| Compound | System | Functional | Remark | Principal ²⁷Al hyperfine value (smallest in size) [MHz] | Principal ²⁷Al hyperfine value (middle in size) [MHz] | Principal ²⁷Al hyperfine value (largest in size) [MHz] |
|---|---|---|---|---|---|---|
| corundum (Al₂O₃) | (F_O + v_Al) complex, charge 0, spin 1, about C1 symmetry, nucleus: Al with 6 O at 1.82 to 1.99 Å, 1.93 Å from the atom with the most spin | HSE | the isotropic part lacks core polarization | -10.7 | -12.7 | -12.8 |
| w-AlN | C_Al center, charge -2, spin 1/2, about Cs symmetry, nucleus: Al with 4 N at 1.89 to 1.98 Å and 1 C at 2.13 Å, 2.13 Å from the atom with the most spin, mean of 2 alike | HSE | this charge is never the stable one; the isotropic part lacks core polarization | -7.26 | -13.6 | -14.3 |